- zinc blende Al0.75Sc0.25N with Zn on 4.17% of the cation sites and Hf on 4.17% of the cation sites, stress-free, one quasi-random Al32Sc12Hf2Zn2N48 cell: r²SCAN (remark: not checked against measurements) unit-cell parameter a 4.528 Å
- zinc blende GaN with Li on 2.08% of the cation sites and Ti on 4.17% of the cation sites, stress-free, one quasi-random Ga45Ti2LiN48 cell: r²SCAN+rVV10 (remark: not checked against measurements) unit-cell parameter a 4.495 Å
- zinc blende Al0.67Sc0.33N with Ca on 4.17% of the cation sites and Ti on 4.17% of the cation sites, stress-free, one quasi-random Al28Sc16Ti2Ca2N48 cell: r²SCAN+rVV10 (remark: not checked against measurements) unit-cell parameter a 4.574 Å
- wurtzite GaN with Be on 4.17% of the cation sites and Zr on 4.17% of the cation sites, stress-free, one quasi-random Ga44Be2Zr2N48 cell: r²SCAN (remark: not checked against measurements) unit-cell parameter a 3.188 Å, c 5.175 Å